Calculated properties

3C-SiC, gallium-for-silicon substitution, 3C polytype, charge 0, spin 1/2, about C3v symmetry, nucleus: Si with 4 C at 1.86 to 1.90 Å, 1.86 Å from the atom with the most spin, mean of 3 alike
functional: HSE06 hybrid DFT
local spin population from Voronoi analysis: 0.003 electrons
integrated s spin density inside the atomic PAW sphere: -0.002 electrons
local p-channel spin population (PAW-sphere projection): -0.003 electrons
d-orbital spin population in the atom's PAW sphere: 0.008 electrons

zinc-blende InP in F4̄3m, cubic, sodium-for-indium substitution, charge -1, spin 1/2, about C3v symmetry, nucleus: P with 4 In at 2.56 Å, 3.86 Å from the atom with the most spin, mean of 3 alike
functional: r2SCAN on HSE06 geometries
local spin population from Voronoi analysis: 0.051 electrons

monoclinic ZrO₂, niobium-strontium pair (Nb_Zr–Sr_Zr), charge -2, spin 1/2, about C1 symmetry, nucleus: Nb with 7 O at 1.94 to 2.29 Å, part of the defect and with the most spin
functional: DD-PBE0 on HSE06 geometries
local spin population from Voronoi analysis: 0.738 electrons

ferroelectric orthorhombic HfO₂, scandium-for-hafnium substitution, charge 0, spin 1/2, about C1 symmetry, nucleus: Hf with 7 O at 2.03 to 2.25 Å, 2.25 Å from the atom with the most spin
functional: HSE06 hybrid DFT
remark: a lower, rearranged state exists; the electron may be partly the host's own
local spin population from Voronoi analysis: -0.011 electrons
local p-channel spin population (PAW-sphere projection): -0.001 electrons
d-orbital spin population in the atom's PAW sphere: -0.011 electrons

HfZrO4 in Pc, Au on Hf's site, polar orthorhombic phase, Hf and Zr in alternate (001) planes, charge 0, spin 1/2, about C1 symmetry, nucleus: Zr with 7 O at 2.02 to 2.26 Å, 2.13 Å from the atom with the most spin
functional: r2SCAN on HSE06 geometries
local spin population from Voronoi analysis: -0.006 electrons

monoclinic Ga₂O₃, carbon-magnesium pair (C_O–Mg_Ga), charge 0, spin 1/2, on the O site with 3 Ga at a mean 1.91 Å and the Ga site with 6 O at a mean 2.00 Å, about C1 symmetry, nucleus: C with 1 O at 1.42 Å and 2 Ga at 1.93 to 2.02 Å, part of the defect and with the most spin
functional: r2SCAN on HSE06 geometries
local spin population from Voronoi analysis: 0.711 electrons

rutile (TiO₂), rhodium-for-titanium substitution, charge +1, spin 1, about Cs symmetry, nucleus: Rh with 6 O at 1.82 to 1.99 Å, part of the defect and with the most spin
functional: r2SCAN on HSE06 geometries
local spin population from Voronoi analysis: 1.016 electrons

3C-GaP, sulfur-vacancy pair (S_P–V_Ga), charge -1, spin 1/2, about Cs symmetry, nucleus: Ga with 4 P at 2.37 to 2.41 Å, 2.37 Å from the atom with the most spin, mean of 2 alike
functional: HSE06 hybrid DFT
local spin population from Voronoi analysis: 0.027 electrons
integrated s spin density inside the atomic PAW sphere: 0.002 electrons
local p-channel spin population (PAW-sphere projection): 0.015 electrons
d-orbital spin population in the atom's PAW sphere: 0.007 electrons

diamond-cubic Ge, iron on a lattice site, at the measured lattice, charge -2, spin 2, about D2d symmetry, nucleus: Ge with 4 Ge at 2.44 to 2.45 Å, 7.99 Å from the atom with the most spin, mean of 4 alike
functional: r2SCAN on HSE06 geometries
local spin population from Voronoi analysis: 0.005 electrons

α-quartz SiO₂, cadmium-for-silicon substitution, charge +2, spin 2, about C2 symmetry, nucleus: Si with 4 O at 1.58 to 1.68 Å, 1.68 Å from the atom with the most spin, mean of 4 alike
functional: DD-PBE0 on HSE06 geometries
remark: a lower, rearranged state exists; the ground state is unsure
local spin population from Voronoi analysis: -0.011 electrons

wurtzite GaN in P63mc, Mn on Ga's site next to interstitial F, charge +2, spin 1/2, about Cs symmetry, nucleus: Mn with 4 N at 1.56 to 1.90 Å, part of the defect and with the most spin
functional: HSE06 hybrid DFT
remark: may be spin-contaminated
local spin population from Voronoi analysis: 1.722 electrons
integrated s spin density inside the atomic PAW sphere: 0.016 electrons
local p-channel spin population (PAW-sphere projection): 0.007 electrons
d-orbital spin population in the atom's PAW sphere: 1.666 electrons

diamond cubic Si, gold-gallium pair (Au_Si–Ga_Si), charge 0, spin 1, about C3v symmetry, nucleus: Si with 4 Si at 2.36 to 2.37 Å, 5.82 Å from the atom with the most spin, mean of 3 alike
functional: PBEsol on HSE06 geometries
remark: the ground state is unsure
local spin population from Voronoi analysis: 0.019 electrons

alpha-Al2O3 in R-3c, Rh on Al's site, charge -2, spin 1, about C3 symmetry, nucleus: Rh with 6 O at 2.13 to 2.27 Å, part of the defect and with the most spin
functional: PBEsol on HSE06 geometries
local spin population from Voronoi analysis: 1.529 electrons

zinc-blende SiGe in F-43m, Ni on Si's site, an ordered alloy, charge +1, spin 1/2, about C3v symmetry, nucleus: Si with 4 Ge at 2.40 to 2.41 Å, 3.91 Å from the atom with the most spin, mean of 3 alike
functional: r2SCAN on HSE06 geometries
remark: sensitive to the k-mesh
local spin population from Voronoi analysis: 0.018 electrons

hexagonal La2O3 in P-3m1, vanadium (V, which isn't a vacancy) on La's site, charge +1, spin 1/2, about Cs symmetry, nucleus: La with 7 O at 2.32 to 2.73 Å, 3.39 Å from the atom with the most spin
functional: r2SCAN on HSE06 geometries
local spin population from Voronoi analysis: 0.006 electrons

cubic diamond (C), hafnium on a lattice site, charge -1, spin 1/2, about D2d symmetry, nucleus: C with 4 C at 1.53 to 1.55 Å, 4.38 Å from the atom with the most spin, mean of 8 alike
functional: r2SCAN on HSE06 geometries
local spin population from Voronoi analysis: 0.003 electrons